1. RbYTe2 [P63/mmc]: DFT-r2SCAN ΔH_f -1.66 eV atom⁻¹
2. UNb2O7 [Cmcm]: DFT-r2SCAN ΔH_f -3.13 eV atom⁻¹
3. ThCr2Ge2C [P4/mmm]: DFT-r2SCAN ΔH_f -0.37 eV atom⁻¹
4. B2 SrO: r²SCAN+rVV10 ΔH_f -2.68 eV atom⁻¹; vs lab value: SrO (NaCl type, Fm-3m): formation enthalpy = -592 kJ/mol (298 K)